Relaxed structures from a DFT study of N on Si's site near the interface of SiO2 on Si(001)

They can include metastable forms and reference structures, such as a clean host or a free molecule. Learned potentials proposed many of the starting structures, and made any amorphous part.

A periodic cell (H6NO86Si165, charge -1), relaxed in HSE06:
258
Lattice="12.1738 0 0 0 12.1738 0 -0.3008 0.1299 29.8115" pbc="T T T"
O 0.947 8.317 0.047
O 5.943 6.073 0.132
Si 9.284 11.239 0.175
O 3.791 1.372 0.265
Si 2.441 8.942 0.444
O 10.388 10.124 0.529
Si 2.239 0.916 0.592
Si 5.268 1.905 0.75
Si 4.46 5.547 0.667
Si 7.425 6.61 0.718
Si 11.701 7.671 0.671
Si 7.056 10.531 0.715
Si 11.869 3.901 0.796
Si 9.519 3.286 0.953
O 9.708 0.307 1.092
Si 2.3 10.972 1.726
Si 3.488 7.32 1.869
Si 10.874 9.419 1.949
Si 6.078 0.072 1.995
Si 1.081 2.422 1.999
Si 12.072 5.867 2.032
Si 7.158 8.55 2.015
Si 4.784 3.729 2.104
Si 8.365 4.965 2.085
Si 9.576 1.411 2.295
Si 0.48 10.386 3.181
Si 4.139 11.562 3.207
Si 1.745 6.615 3.314
Si 5.277 7.953 3.33
Si 2.888 3.129 3.365
Si 10.205 5.553 3.412
Si 9.014 9.082 3.37
Si 7.72 0.717 3.544
Si 11.531 1.758 3.473
Si 6.594 4.276 3.464
Si 3.483 1.212 4.631
Si 1.106 8.539 4.572
Si 10.826 3.667 4.699
Si 4.723 9.792 4.664
Si 8.409 10.956 4.702
Si 12.081 12.074 4.72
Si 2.313 4.886 4.79
Si 5.92 6.107 4.761
Si 9.629 7.333 4.799
Si 7.077 2.512 4.911
Si 1.675 0.63 6.027
Si 2.905 9.168 6.007
Si 6.567 10.366 6.036
Si 9.02 3.066 6.094
Si 0.47 4.204 6.072
Si 7.775 6.724 6.096
Si 11.519 7.939 6.052
Si 10.235 11.541 6.062
Si 5.182 1.885 6.185
Si 4.117 5.429 6.2
Si 9.646 1.221 7.399
Si 1.225 2.449 7.414
Si 8.432 4.902 7.436
Si -0.047 6.077 7.384
Si 3.561 7.365 7.393
Si 7.199 8.567 7.428
Si 10.887 9.745 7.427
Si 2.338 11.011 7.372
Si 5.963 12.203 7.391
Si 4.596 3.628 7.753
Si 11.522 1.837 8.646
Si 7.804 0.656 8.731
Si 1.825 6.564 8.743
Si 4.11 11.762 8.741
Si 6.607 4.303 8.791
Si 10.298 5.503 8.752
Si 5.373 8.004 8.782
Si 9.051 9.147 8.776
Si 0.559 10.351 8.758
N 3.569 3.301 9.209
Si 3.608 1.644 9.959
Si 2.652 4.647 9.993
Si -0.047 0.067 10.066
Si 7.282 2.492 10.125
Si 10.964 3.648 10.06
Si 6.027 6.152 10.146
Si 9.677 7.303 10.122
Si 1.183 8.461 10.059
Si 4.766 9.892 10.088
Si 8.454 11.02 10.085
Si 1.81 0.794 11.338
Si 0.711 4.215 11.335
Si 5.43 1.894 11.432
Si 9.134 3.11 11.444
Si 11.528 7.92 11.426
Si 2.973 9.162 11.407
Si 6.625 10.43 11.437
Si 10.298 11.642 11.421
Si 4.227 5.512 11.516
Si 7.865 6.702 11.502
Si 2.382 11.054 12.646
Si 0.07 6.063 12.697
Si 10.879 9.779 12.719
Si 6.023 0.085 12.799
Si 9.72 1.304 12.802
Si 3.574 7.375 12.818
Si 7.225 8.578 12.754
Si 1.22 2.495 12.864
Si 4.873 3.671 12.854
Si 8.499 4.869 12.889
Si 0.559 10.383 14
Si 7.86 0.772 14.136
Si 10.443 5.503 14.104
Si 5.417 7.994 14.128
Si 9.036 9.222 14.074
Si 4.163 11.582 14.076
Si 11.535 1.915 14.184
Si 1.779 6.707 14.193
Si 3.091 3.03 14.256
Si 6.641 4.243 14.276
Si 9.781 7.401 15.352
Si 8.405 11.083 15.399
Si -0.059 12.164 15.377
Si 6.027 6.189 15.463
Si 1.101 8.582 15.47
Si 4.805 9.809 15.486
Si 3.618 1.114 15.595
Si 10.965 3.728 15.6
Si 2.535 4.91 15.568
Si 7.191 2.406 15.741
Si 8.004 6.618 16.6
Si 6.469 10.942 16.726
Si 10.322 11.443 16.673
Si 1.808 0.101 16.773
Si 11.299 8.472 16.806
Si 2.877 9.361 16.761
Si 8.933 3.583 16.86
Si 0.721 4.32 16.901
Si 5.561 1.051 16.974
Si 4.348 5.577 16.971
O 8.347 5.097 17.101
O 10.77 9.957 17.191
O 2.361 10.82 17.281
O 0.437 5.753 17.614
H 4.832 4.352 17.674
O 7.917 7.671 17.848
H 10.092 0.141 17.855
O 1.082 3.323 18.145
O 3.13 8.425 18.099
O 6.891 10.168 18.127
O 1.291 0.742 18.181
O 11.395 7.85 18.315
O 9.27 3.144 18.406
Si 4.19 7.298 18.606
Si 11.737 6.367 18.816
Si 7.069 8.69 18.76
O 5.596 8.049 18.915
Si 1.599 2.074 19.02
O 10.394 5.506 19.008
Si 4.619 1.32 19.19
O 3.208 2.165 19.235
Si 9.693 4.176 19.586
O 4.333 12.006 19.814
O 3.755 6.732 20.093
O 5.633 2.101 20.186
O 0.428 6.392 20.161
O 7.856 8.843 20.162
O 0.781 1.973 20.418
O 8.423 4.645 20.44
O 10.774 3.424 20.485
H 2.138 11.003 20.601
O 6.096 5.731 20.796
O 10.586 0.882 21.143
O 7.994 1.441 21.103
H 2.409 7.991 21.077
Si 3.468 11.389 21.062
Si 11.541 2.2 21.168
O 8.745 11.135 21.156
Si 4.718 6.359 21.361
Si 6.546 2.014 21.514
Si 7.282 4.918 21.523
Si 8.124 9.687 21.512
Si 9.119 0.434 21.674
Si 0.544 6.978 21.653
O 4.205 10.1 21.702
O 1.736 8.059 21.758
O 6.728 3.509 22.095
O 11.335 7.689 22.061
O 3.349 0.351 22.213
O 5.052 7.693 22.196
O 4.009 5.231 22.274
O 6.718 9.805 22.285
O 9.169 8.988 22.504
O 0.772 5.705 22.622
Si 5.238 9.248 22.59
O 5.85 1.086 22.655
O 11.782 2.648 22.705
O 7.775 5.806 22.784
Si 4.324 1.142 23.222
O 3.887 2.69 23.171
O 9.956 4.542 23.218
Si 10.376 8.227 23.225
O 9.041 0.531 23.289
Si 3.874 4.245 23.55
Si 11.01 3.495 23.848
Si 8.951 5.623 23.879
O 9.744 7.009 24.091
O 2.457 4.529 24.248
Si 1.073 5.324 24.152
O 11.235 9.152 24.242
O 5.005 9.414 24.19
O 11.296 0.22 24.494
Si 9.852 0.923 24.622
O 5.033 4.536 24.645
O 4.22 0.465 24.696
O -0.079 4.325 24.709
O 10.126 2.507 24.764
O 1.137 6.673 25.018
O 1.685 11.981 24.991
O 4.773 7.059 25.16
O 8.394 5.102 25.294
Si 5.419 8.506 25.472
O 7.041 8.496 25.647
Si 0.213 12.137 25.642
Si 3.073 12.274 25.784
O 9.069 0.443 25.928
Si 4.924 5.611 25.852
Si 11.154 9.36 25.855
O 9.569 9.402 26.143
O -0.261 10.727 26.319
Si 1.113 7.365 26.475
O 2.243 8.52 26.517
O 0.308 1.288 26.606
O 11.854 8.113 26.63
O 6.263 5.737 26.728
Si 8.051 9.264 26.664
O 3.293 11.001 26.748
O 2.896 1.385 26.759
Si 7.732 5.076 26.765
O 3.668 5.201 26.759
O 7.45 10.759 26.834
O 4.791 8.983 26.888
O 7.429 3.567 27.23
Si 8.262 12.105 27.216
Si 3.297 9.476 27.282
Si 1.547 1.911 27.497
O 1.736 3.533 27.638
O 1.385 6.187 27.568
O 7.253 1.058 27.752
Si 2.472 4.988 27.818
O 8.693 5.895 27.779
O 8.136 8.477 28.067
Si 7.26 2.519 28.443
O 9.263 11.739 28.425
Si 8.706 7.154 28.834
O 1.263 1.204 28.922
O 2.985 9.371 28.866
H -0.219 4.261 29.192
O 5.871 2.578 29.284
O 3.151 5.165 29.274
H 5.951 10.448 29.293
O 8.53 2.809 29.387
O 10.239 7.415 29.351

A periodic cell (H6NO86Si165, net moment 1 μB), relaxed in HSE06:
258
Lattice="12.1738 0 0 0 12.1738 0 -0.3008 0.1299 29.8115" pbc="T T T"
O 0.971 8.335 0.061
O 6 6.069 0.17
Si 9.35 11.266 0.177
O 3.824 1.382 0.274
Si 2.468 8.96 0.44
Si 2.272 0.93 0.589
O 10.444 10.146 0.555
Si 5.303 1.918 0.746
Si 4.499 5.557 0.667
Si 7.482 6.619 0.739
Si 11.726 7.705 0.69
Si 7.116 10.555 0.7
Si 11.908 3.919 0.797
Si 9.565 3.299 0.968
O 9.796 0.329 1.097
Si 2.331 10.989 1.728
Si 3.528 7.343 1.855
Si 6.121 0.082 1.983
Si 1.118 2.438 1.999
Si 12.1 5.886 2.033
Si 7.205 8.579 2.007
Si 10.925 9.468 1.988
Si 4.823 3.739 2.105
Si 8.432 4.973 2.122
Si 9.633 1.42 2.306
Si 0.538 10.449 3.235
Si 4.179 11.561 3.189
Si 1.772 6.651 3.29
Si 5.317 7.982 3.306
Si 2.924 3.145 3.358
Si 9.049 9.102 3.381
Si 7.768 0.715 3.528
Si 11.585 1.784 3.498
Si 6.636 4.285 3.462
Si 10.281 5.548 3.47
Si 3.552 1.223 4.602
Si 1.131 8.556 4.573
Si 5.961 6.138 4.727
Si 4.758 9.803 4.661
Si 8.451 10.974 4.713
Si 10.922 3.661 4.782
Si 2.362 4.927 4.756
Si 9.65 7.347 4.806
Si -0.013 12.157 4.808
Si 7.151 2.513 4.889
Si 11.527 7.973 6.045
Si 2.933 9.159 5.993
Si 6.599 10.373 6.037
Si 1.828 0.677 6.117
Si 5.255 1.869 6.131
Si 9.063 3.079 6.113
Si 4.155 5.466 6.144
Si 7.788 6.733 6.091
Si 10.279 11.568 6.08
Si 0.594 4.275 6.15
Si 6.005 0.034 7.392
Si 9.737 1.256 7.416
Si 8.362 4.886 7.434
Si 12.085 6.127 7.403
Si 3.551 7.353 7.389
Si 7.198 8.563 7.428
Si 10.889 9.758 7.437
Si 2.375 10.972 7.391
Si 1.407 2.538 7.579
Si 4.507 3.598 7.6
Si 7.857 0.664 8.733
N 2.963 3.078 8.742
Si 10.238 5.501 8.748
Si 1.773 6.621 8.741
Si 4.154 11.682 8.743
Si 11.602 1.879 8.751
Si 6.49 4.256 8.768
Si 5.365 7.973 8.77
Si 9.044 9.146 8.776
Si 0.555 10.365 8.762
Si 3.473 1.504 9.89
Si 2.463 4.64 9.899
Si 7.228 2.477 10.104
Si 10.902 3.679 10.097
Si 5.976 6.112 10.123
Si 9.636 7.297 10.125
Si 1.145 8.484 10.073
Si 4.761 9.832 10.098
Si 8.435 11.008 10.088
Si -0.069 12.213 10.108
Si 5.324 1.895 11.346
Si 1.77 0.73 11.385
Si 9.061 3.103 11.447
Si 0.636 4.229 11.369
Si 4.138 5.429 11.42
Si 11.489 7.912 11.43
Si 2.947 9.139 11.411
Si 6.599 10.412 11.433
Si 10.258 11.627 11.437
Si 7.812 6.677 11.488
Si 5.944 0.084 12.744
Si 0.015 6.067 12.726
Si 7.18 8.554 12.745
Si 10.838 9.761 12.729
Si 2.345 11.004 12.681
Si 9.672 1.298 12.798
Si 4.808 3.645 12.818
Si 3.514 7.307 12.77
Si 1.181 2.48 12.86
Si 8.447 4.86 12.893
Si 0.514 10.352 14.02
Si 7.79 0.765 14.097
Si 10.388 5.488 14.116
Si 5.359 7.953 14.092
Si 8.988 9.195 14.068
Si 4.129 11.563 14.076
Si 11.491 1.903 14.182
Si 1.741 6.69 14.199
Si 3.047 3.013 14.251
Si 6.578 4.223 14.252
Si 5.977 6.168 15.447
Si 9.734 7.386 15.357
Si 8.35 11.073 15.361
Si -0.1 12.151 15.377
Si 1.061 8.558 15.485
Si 4.764 9.774 15.466
Si 3.582 1.097 15.587
Si 10.926 3.712 15.606
Si 2.503 4.895 15.567
Si 7.139 2.386 15.721
Si 7.954 6.599 16.592
Si 6.429 10.916 16.705
Si 10.265 11.428 16.652
Si 1.774 0.091 16.769
Si 11.251 8.454 16.809
Si 2.841 9.345 16.76
Si 8.884 3.561 16.852
Si 0.689 4.312 16.901
Si 5.523 1.027 16.965
Si 4.312 5.567 16.974
O 8.289 5.072 17.073
O 10.708 9.94 17.169
O 2.331 10.809 17.267
O 0.41 5.752 17.601
H 4.803 4.338 17.666
H 10.02 0.124 17.833
O 7.872 7.642 17.846
O 1.062 3.316 18.139
O 3.101 8.414 18.096
O 6.873 10.151 18.1
O 1.27 0.739 18.174
O 11.351 7.836 18.317
O 9.209 3.126 18.398
Si 4.165 7.293 18.612
Si 11.7 6.349 18.81
Si 7.044 8.681 18.757
O 5.565 8.054 18.915
Si 1.586 2.07 19.015
O 10.36 5.476 18.963
Si 4.601 1.308 19.19
O 3.196 2.162 19.22
Si 9.663 4.157 19.572
O 4.306 11.999 19.813
O 3.737 6.726 20.098
O 7.844 8.848 20.147
O 5.633 2.085 20.169
O 0.379 6.358 20.16
O 0.774 1.969 20.413
O 8.412 4.644 20.442
O 10.758 3.405 20.451
H 2.115 11.002 20.625
O 6.091 5.749 20.794
H 2.41 7.961 21.046
O 10.584 0.874 21.143
O 7.999 1.461 21.109
O 8.721 11.147 21.142
Si 3.449 11.391 21.076
Si 11.531 2.197 21.158
Si 4.71 6.363 21.367
Si 6.541 2.016 21.503
Si 7.269 4.922 21.523
Si 8.117 9.693 21.5
Si 0.533 6.976 21.638
Si 9.114 0.437 21.673
O 1.708 8.076 21.692
O 4.197 10.111 21.718
O 6.7 3.515 22.081
O 11.33 7.683 22.066
O 3.341 0.364 22.216
O 5.03 7.7 22.2
O 4.012 5.231 22.279
O 6.714 9.796 22.279
O 9.176 9.007 22.485
O 5.849 1.083 22.642
O 0.801 5.719 22.619
Si 5.233 9.253 22.595
O 11.775 2.666 22.686
O 7.763 5.802 22.789
Si 4.328 1.146 23.22
O 3.896 2.695 23.18
O 9.966 4.569 23.207
Si 10.372 8.24 23.221
O 9.047 0.523 23.291
Si 3.885 4.249 23.559
Si 11.012 3.513 23.833
Si 8.951 5.638 23.874
Si 1.087 5.331 24.15
O 9.724 7.033 24.089
O 11.235 9.161 24.24
O 5.018 9.421 24.199
O 2.469 4.535 24.261
O 11.313 0.244 24.493
Si 9.863 0.936 24.614
O 5.051 4.543 24.648
O 4.236 0.468 24.695
O 10.122 2.523 24.744
O -0.071 4.334 24.696
O 1.15 6.677 25.023
O 1.7 11.999 24.992
O 4.805 7.066 25.171
O 8.416 5.112 25.297
Si 5.44 8.517 25.48
Si 0.227 12.153 25.64
O 7.061 8.514 25.663
Si 3.089 0.112 25.782
O 9.091 0.46 25.931
Si 4.952 5.616 25.856
Si 11.171 9.37 25.852
O 9.59 9.41 26.161
O -0.245 10.74 26.312
Si 1.132 7.373 26.476
O 2.263 8.528 26.52
O 0.326 1.3 26.614
O 11.876 8.126 26.631
O 6.288 5.733 26.741
Si 8.073 9.279 26.678
O 3.306 11.014 26.75
O 2.916 1.398 26.759
Si 7.765 5.089 26.769
O 3.695 5.21 26.765
O 4.81 8.996 26.896
O 7.481 10.776 26.86
O 7.483 3.579 27.247
Si 8.303 12.119 27.225
Si 3.315 9.491 27.278
Si 1.569 1.925 27.495
O 1.412 6.201 27.578
O 1.761 3.546 27.652
O 7.299 1.067 27.784
Si 2.5 5.001 27.82
O 8.725 5.916 27.784
O 8.153 8.494 28.087
O 9.321 11.755 28.427
Si 7.3 2.534 28.456
Si 8.736 7.172 28.839
O 1.291 1.22 28.927
O 3.002 9.396 28.866
H -0.175 4.277 29.196
O 5.904 2.598 29.289
O 3.191 5.18 29.278
H 6.015 10.472 29.278
O 8.559 2.823 29.418
O 10.259 7.454 29.381

A periodic cell (H6NO86Si165, charge +1), relaxed in HSE06:
258
Lattice="12.1738 0 0 0 12.1738 0 -0.3008 0.1299 29.8115" pbc="T T T"
O 0.974 8.334 0.065
O 6.003 6.064 0.176
Si 9.35 11.262 0.174
O 3.826 1.378 0.279
Si 2.471 8.961 0.432
Si 2.272 0.928 0.58
O 10.448 10.144 0.555
Si 5.306 1.915 0.739
Si 4.5 5.554 0.661
Si 7.486 6.615 0.736
Si 11.729 7.706 0.686
Si 7.116 10.546 0.696
Si 11.908 3.918 0.791
Si 9.566 3.294 0.964
O 9.787 0.315 1.116
Si 2.331 10.989 1.722
Si 3.53 7.342 1.848
Si 6.124 0.078 1.976
Si 1.117 2.436 1.992
Si 12.1 5.884 2.029
Si 7.206 8.572 2.007
Si 10.927 9.47 1.988
Si 4.825 3.737 2.099
Si 8.437 4.969 2.122
Si 9.629 1.419 2.308
Si 0.544 10.454 3.236
Si 4.182 11.555 3.177
Si 2.924 3.143 3.348
Si 1.772 6.655 3.28
Si 5.315 7.977 3.306
Si 9.05 9.102 3.378
Si 7.762 0.713 3.529
Si 11.586 1.784 3.493
Si 6.636 4.283 3.457
Si 10.286 5.547 3.47
Si 3.554 1.218 4.586
Si 1.13 8.556 4.569
Si 2.361 4.928 4.74
Si 5.965 6.131 4.727
Si 4.76 9.801 4.656
Si 8.453 10.973 4.711
Si 10.922 3.655 4.78
Si 9.65 7.347 4.802
Si -0.014 12.164 4.812
Si 7.152 2.516 4.887
Si 11.525 7.977 6.039
Si 2.935 9.157 5.984
Si 6.603 10.367 6.032
Si 1.848 0.667 6.114
Si 5.253 1.845 6.12
Si 9.064 3.078 6.113
Si 0.598 4.294 6.143
Si 4.142 5.472 6.138
Si 7.788 6.734 6.089
Si 10.281 11.566 6.079
Si 9.744 1.256 7.41
Si 8.355 4.885 7.428
Si 12.068 6.13 7.401
Si 3.553 7.358 7.389
Si 7.2 8.563 7.427
Si 10.888 9.756 7.436
Si 2.375 10.962 7.391
Si 6.02 12.202 7.389
Si 1.41 2.545 7.579
Si 4.509 3.584 7.594
Si 7.868 0.664 8.735
N 2.961 3.077 8.747
Si 1.768 6.616 8.723
Si 4.159 11.684 8.726
Si 11.601 1.875 8.771
Si 6.493 4.258 8.786
Si 10.227 5.499 8.752
Si 5.363 7.984 8.77
Si 9.044 9.145 8.777
Si 0.557 10.351 8.761
Si 3.477 1.512 9.898
Si 2.453 4.629 9.911
Si 7.238 2.474 10.108
Si 10.892 3.68 10.102
Si 5.978 6.125 10.126
Si 9.634 7.297 10.128
Si 1.147 8.473 10.081
Si 4.76 9.841 10.107
Si 8.437 11.006 10.09
Si -0.071 12.196 10.111
Si 1.753 0.736 11.392
Si 5.338 1.911 11.357
Si 0.62 4.212 11.384
Si 4.155 5.419 11.427
Si 11.486 7.909 11.433
Si 2.947 9.138 11.412
Si 6.603 10.412 11.436
Si 10.255 11.624 11.444
Si 9.062 3.101 11.459
Si 7.815 6.676 11.495
Si 5.94 0.079 12.747
Si 0.018 6.071 12.731
Si 7.181 8.553 12.749
Si 10.838 9.759 12.733
Si 2.35 11.004 12.681
Si 9.672 1.295 12.805
Si 4.811 3.644 12.837
Si 3.509 7.304 12.77
Si 1.178 2.477 12.879
Si 8.446 4.859 12.9
Si 0.513 10.357 14.02
Si 7.786 0.768 14.099
Si 10.39 5.481 14.119
Si 5.359 7.946 14.091
Si 8.989 9.192 14.072
Si 4.128 11.563 14.082
Si 11.486 1.9 14.196
Si 1.742 6.688 14.205
Si 3.047 3.012 14.264
Si 6.584 4.222 14.267
Si 9.737 7.381 15.357
Si 8.347 11.072 15.359
Si -0.101 12.149 15.386
Si 5.977 6.169 15.455
Si 1.062 8.562 15.485
Si 4.763 9.77 15.465
Si 3.583 1.094 15.596
Si 10.927 3.713 15.616
Si 2.505 4.895 15.575
Si 7.139 2.381 15.731
Si 7.956 6.598 16.597
Si 6.429 10.913 16.706
Si 10.26 11.427 16.655
Si 1.774 0.089 16.779
Si 11.25 8.451 16.811
Si 2.843 9.342 16.764
Si 8.884 3.559 16.863
Si 0.691 4.313 16.911
Si 5.523 1.023 16.974
Si 4.314 5.564 16.983
O 8.285 5.069 17.068
O 10.699 9.936 17.16
O 2.333 10.806 17.266
O 0.416 5.755 17.603
H 4.807 4.326 17.656
H 10.013 0.122 17.835
O 7.881 7.646 17.842
O 1.065 3.312 18.139
O 3.103 8.406 18.092
O 6.877 10.148 18.095
O 1.269 0.738 18.178
O 11.354 7.835 18.315
O 9.211 3.125 18.404
Si 4.168 7.291 18.62
Si 11.703 6.349 18.815
Si 7.05 8.68 18.759
O 5.57 8.052 18.902
Si 1.588 2.068 19.024
O 10.364 5.473 18.956
Si 4.602 1.306 19.202
O 3.199 2.161 19.216
Si 9.668 4.158 19.58
O 4.306 11.995 19.813
O 3.743 6.726 20.102
O 7.847 8.849 20.147
O 5.637 2.085 20.169
O 0.381 6.361 20.163
O 0.779 1.969 20.419
O 8.417 4.649 20.444
O 10.768 3.406 20.45
H 2.116 11.005 20.625
O 6.094 5.749 20.794
O 10.586 0.875 21.142
O 8.002 1.46 21.105
H 2.416 7.95 21.055
O 8.726 11.146 21.138
Si 3.45 11.388 21.081
Si 11.534 2.196 21.165
Si 4.715 6.361 21.373
Si 6.546 2.016 21.507
Si 7.273 4.924 21.526
Si 8.12 9.695 21.503
Si 0.535 6.973 21.647
Si 9.116 0.436 21.673
O 1.718 8.064 21.705
O 4.197 10.107 21.719
O 6.706 3.515 22.081
O 11.333 7.687 22.066
O 3.346 0.365 22.216
O 5.037 7.7 22.202
O 4.015 5.23 22.283
O 6.716 9.8 22.276
O 9.178 9.006 22.486
O 5.852 1.083 22.642
O 0.794 5.712 22.623
Si 5.236 9.253 22.597
O 11.775 2.664 22.691
O 7.767 5.804 22.79
Si 4.331 1.147 23.221
O 3.898 2.694 23.181
O 9.968 4.568 23.209
Si 10.375 8.242 23.222
O 9.047 0.521 23.289
Si 3.885 4.247 23.562
Si 11.012 3.512 23.839
Si 8.956 5.639 23.874
O 9.729 7.034 24.091
Si 1.087 5.326 24.154
O 11.236 9.163 24.243
O 5.023 9.421 24.201
O 2.471 4.535 24.265
O 11.311 0.242 24.494
Si 9.862 0.935 24.613
O 4.239 0.467 24.696
O 10.12 2.522 24.747
O -0.071 4.329 24.704
O 5.052 4.541 24.651
O 1.15 6.674 25.026
O 1.7 12 24.991
O 4.809 7.065 25.174
O 8.419 5.115 25.298
Si 5.444 8.517 25.481
Si 0.228 12.153 25.639
O 7.065 8.511 25.667
Si 3.09 0.113 25.781
O 9.088 0.458 25.931
Si 4.955 5.614 25.857
Si 11.174 9.371 25.855
O 9.594 9.41 26.17
O -0.243 10.741 26.316
Si 1.133 7.373 26.476
O 2.265 8.527 26.523
O 0.324 1.301 26.613
O 11.878 8.127 26.636
O 6.29 5.728 26.747
Si 8.075 9.277 26.679
O 2.917 1.399 26.76
Si 7.767 5.088 26.767
O 3.698 5.21 26.769
O 3.307 11.017 26.752
O 4.813 8.998 26.898
O 7.482 10.772 26.87
O 7.492 3.576 27.247
Si 8.303 12.118 27.224
Si 3.318 9.492 27.273
Si 1.567 1.927 27.488
O 1.413 6.204 27.583
O 1.759 3.547 27.655
O 7.295 1.062 27.789
Si 2.499 5.002 27.817
O 8.727 5.911 27.788
O 8.154 8.494 28.092
O 9.321 11.763 28.432
Si 7.301 2.531 28.451
Si 8.739 7.17 28.834
O 1.29 1.223 28.925
O 3.007 9.398 28.866
H -0.172 4.276 29.192
O 5.906 2.601 29.29
O 3.189 5.177 29.28
H 6.007 10.462 29.28
O 8.557 2.815 29.423
O 10.259 7.453 29.387
